Calculations on trigonal Ga2S2Si (P-3m1) with r2SCAN+D4 yield a cell volume per atom of 21.4 A^3/atom.
With r2SCAN+rVV10, we obtain for rhombohedral strontium yttrium nitride (Sr2YN2) (R-3m) a cell volume per atom of 22.2 A^3/atom.
Calculations on cubic hafnium vanadium oxide (Hf4V2O) (Fd-3m) with DFT (r2SCAN) yield a theoretical density of 11.68 g/cc, an energy above the lowest-energy combination of other phases of 67 meV/atom, an atomization energy per atom of 6.16 eV per atom and a N(EF) of 0.84 per eV per atom.
Calculations on orthorhombic Ba3F48P8Ra (Amm2) with HSE06+D3 yield a calculated smallest valence-to-conduction band separation at the same k-point of 9.59 eV and a theoretical density of 3.38 g/cc.